Formula; Symmetry; System; Functional; Remark; Result
tetragonal Ga5 Mg2; I4/mmm, no. 139; Mg_{Ga} (q = 0) (9-fold site), 28-atom supercell; DFT-PBEsol; -; D(E) averaged from about 0.4 eV below to about 0.4 eV above EF 0.277 states/eV per atom
Bi2Ge3O9; P63/m; Nb substituting for Ge, 1 in 6; HSE06+D3(BJ); -; "theoretical largest energy gap near the Fermi level 4.112 eV; theoretical gap between the highest occupied and lowest unoccupied levels 0.000 eV"
trigonal Au2 In3 Pt1 Sc3; P31m, no. 157; Mg_{In}, 1/9 substitution; DFT-HSE06; -; ΔE_sub 0.5 eV
trigonal Bi1 Cl6 Cs1 Mn1 (11-20) surface; P312, no. 149; 6.8 Å thick film; AM05; -; CBM depth below vacuum 3.6 eV
cubic Ag1 Ni4 Zr1; F-43m, no. 216; Ag_{Ni} (q = 0), relative to the pure elements, supercell of 24 atoms; DFT-HSE06; doubtful: it includes the strain energy of another functional's geometry; formation energy E_f 1.2 eV
tetragonal Ag1 C2 Cs1; P42/mmc, no. 131; As_{C}, 1/16 substitution; DFT-r2SCAN; -; "average distance from the dopant site to its nearest neighbor 1.734 Å; volumetric strain based on volume per atom 0.085 %"
monoclinic Bi1 P1 Rh2 S2; P21, no. 4; -; MACE-MPA-0+D3(BJ) (machine-learned potential); -; enthalpy of formation -0.6 eV atom⁻¹
Sr4PbS5; I4/mmm; (100) surface, 6.3 Å film; HISS; -; theoretical band gap Eg 0.7 eV
ScZnVO4; Imma; neutral V vacancy, 28-atom cell; DFT-r2SCAN; -; "mean outward relaxation of the nearest neighbours around the defect 0.222 Å; largest displacement of a host atom 0.347 Å"
In7GaP4As4; Pmm2; Se substituting for As (next to 4 In), 1 in 8; mBEEF; doubtful: it includes the strain energy of another functional's geometry; ΔE_sub 0.1 eV
InGa3AsSb3; Cm; (010) surface, 13.8 Å film; DFT-HSE06; doubtful; D(E) averaged from about 0.2 eV below to about 0.2 eV above EF 0.330 states/eV per atom
Mg3Gd; Fm-3m; (110) surface, 7.7 Å film; LDA (VWN); not the ground state; "spin polarization near the Fermi level -34.81 %; largest local magnetic moment (spin contribution) 7.018 Bohr magnetons"